With DFT-PBEsol, we obtain for the band of the symmetric C-H stretch of CH3 bonded to C (3 modes per cell) at the reacting site after the step Si-H* + Hf(NEtMe)4 → Si-Hf(NEtMe)3* + HNEtMe on hydrogen-terminated silicon (111) with one hydrogen atom on every surface atom (simulation cell of 1.2 nm²) (remark: not checked against measurements; the product may have lower forms) an IIR per cell (E ⊥ surface) of 0.5 km/mol.